First-principles data

The band of the bend of OH bonded to two Al and Zn (mixed with the bend of OH bonded to two Al; the highest in wavenumber of 3 such; one mode per cell) at the reacting site after the step O-SiMe3* + ZnEt2 → O-ZnEt* + SiMe3Et (earlier: SiMe3(NMe2) binds at O-H and loses NMe2 as HNMe2) on hydroxyl-terminated α-Al2O3(0001) (15.3 μ-OH/nm²) (A_cell = 1.4 nm²) was studied in rev-vdW-DF2 (remark: such values missed their lab check in r2SCAN+rVV10; the product may have lower forms), where its wave number (harmonic) equals 1104 cm^-1.
Within rev-vdW-DF2, the band of the C-C stretch of CH3 bonded to C (mixed with the rock of CH3 bonded to C; the 3rd highest in wavenumber of 3 such; one mode per cell) at the reacting site after the step O-H* + Hf(NEtMe)4 → O-Hf(NEtMe)3* + HNEtMe on fully passivated Ge(100)-2×1 with one OH on each dimer atom along one side of the row and one H on each along the other (A_cell = 1.3 nm²) (remark: the product may have lower forms) is found to have a wave number (harmonic) of 880 cm^-1.
Within PBEsol at r2SCAN's lattice, N at an interstitial site (N_i) in diamond (C) (charge 0, C2v symmetry, local vibrational mode: the 2nd highest of 2) is found to have a wave number within the harmonic approximation of 1462 cm^-1.
Within PBEsol, the band of the rock of NH2 bonded to Si (mixed with the motion of the slab's own bonds; Si-N stretch of NH2 bonded to Si; the lower in wavenumber of 2 such; 4 modes per cell) at the reacting site before the step N-H* + HfCl4 → N-HfCl3* + HCl on a-Si3N4 surface model with NH2 and NH terminations (areal densities of 4.3 and 4.3 nm⁻², respectively) (A_cell = 1.2 nm²) (remark: such values missed their lab check in r2SCAN+rVV10; one small patch, and a learned potential made the glass) is found to have an intensity-weighted harmonic frequency ΣI_iω_i/ΣI_i of 849 cm^-1.
Within PBEsol, the band of the antisymmetric Ge-H stretch of GeH2 bonded to two Ge (one mode per cell) at the reacting site after the step Ge2H6(g) → Ge2H5* + H* (at the two atoms of one dimer (bare Ge and bare Ge)) on otherwise H-covered Si(001)-2×1 (2.4 nm² cell) (remark: the product may have lower forms) is found to have a wave number (harmonic) of 2066 cm^-1.
The C-Al pair (C_O–Al_Zr) in ordered Hf0.5Zr0.5O2 in Pc (polar orthorhombic phase, Hf and Zr in alternate (001) planes, charge +3, at a 3-fold site of O, C1 symmetry, local vibrational mode: the 2nd highest of 3, an asymmetric O-C-O stretch) was studied in RPBE at r2SCAN's lattice (remark: its lab check passed, but had no case like this), where its wave number within the harmonic approximation equals 1240 cm^-1.
The band of the symmetric C-H stretch of CH3 bonded to Si (3 modes per cell) at the reacting site before the step O-SiMe3* + HfCl4 → O-HfCl3* + SiMe3Cl (earlier: SiMe3(NMe2) binds at O-H and loses NMe2 as HNMe2) on α-cristobalite SiO2(101) with 4.9 single silanols per nm² (1.6 nm² cell) was studied in PBEsol (remark: such values missed their lab check in r2SCAN+rVV10), where its intensity-weighted harmonic frequency ΣI_iω_i/ΣI_i equals 2945 cm^-1.
Within r2SCAN, the P-O pair (P_Se–O_Se) in 2H-WSe2 in P6_3/mmc (2H polytype, at the measured lattice, charge 0, C1 symmetry, local vibrational mode: the 4th highest of 7, mainly a stretch of W-P) is found to have a wave number within the harmonic approximation of 365 cm^-1.